Computed values

[transition-state theory on optB88-vdW//r²SCAN+rVV10] dried amorphous SiO2 surface exposing strained Si sites (free OH density 1.4 nm⁻²), reaction MoOCl4 → MoOCl2* + Cl* + Cl* (in which further bonds part too, opening one of the surface's Si-O bonds), lateral cell area 1.45 nm², under 10 Pa of gas (remark: r2SCAN+rVV10 missed its lab check on sticking probabilities; a lower path may exist; one patch of a glass that a learned potential made; the slab has a lower form; with estimated vibrations): log10 of the rate constant of the reaction from the adsorbed state in s⁻¹ (250 °C) = 12.2